Computed values

crystal, system, functional, remark, net Cu growth per cycle (300 °C) [atoms/nm²]
thermal ALD of Cu on the Cu(111) surface from alternating pulses of [CuCl]3 and NH3, "doses: 10 Pa for 2 s then 100 Pa for 10 s, with 5 s purges", a mean-field microkinetic model on rev-vdW-DF2 (worse than guessing on published processes), "this model missed its lab check; growth may be false or begin too cold, as the functionals may put it too far downhill; no growth of Cu; that may be false, as this functional puts deposition too far uphill; not yet steady", 0.056